Calculated properties

Crystal, Space group, Case, Method, Remark, Result
diamond cubic Si, Fd-3m, "defect pair of substitutional antimony and substitutional platinum, net spin moment: 0 μB for charge +1, 1 μB for charge 0", DD-r2SCAN, "such barriers missed their lab check, and real ones can be far lower", "Marcus barrier for conduction-band electron capture by the +1 charge state 0.44 eV; E_b (Marcus), hole capture, q = 0 0.31 eV"
HfO2, Pca21, "F on O's site next to Y on Hf's site, charge +1, spin 1/2, on the O site with 3 Hf at a mean 2.10 Å, about C1 symmetry, nucleus: O with 2 Hf at 2.12 to 2.17 Å, 1 Y at 2.36 Å and 1 O at 2.39 Å, with the most spin", r2SCAN on HSE06 geometries, the electron may be partly the host's own, oxygen-17 quadrupole coupling constant (QCC) -9.48 MHz; Voronoi atomic spin population ρ 0.579 electrons
Ru2Al3, I4/mmm, S migration by the interstitial mechanism, r2SCAN+rVV10 on rescaled r2SCAN geometries, not checked against measurements, activation barrier for 3D migration neglecting zero-point vibrational energy 3.12 eV; E_m for 3D diffusion (incl. r2SCAN ZPE) 3.10 eV
Cu substituting for Mo at the coincidence interface of tetragonal MoSi2(110) with Ta-terminated WC-type TaN(0001), -, "one solute atom per 0.71 nm², matched at 4:9 surface cells, rotated by 0.1°, TaN strained by 2.8% and 2.5%", DFT (r2SCAN), "this method missed its lab check; an idealized interface, with no sites tried inside the TaN; the host has moments that may be an artifact; the conductor would break within itself first", "Rice-Wang ΔW_sep per solute, solute retained on the cleaved MoSi₂ surface (< 0 embrittling) -0.62 eV; W_sep(segregated) − W_sep(clean) per unit area, solute on the MoSi₂ fracture surface -0.14 J/m2"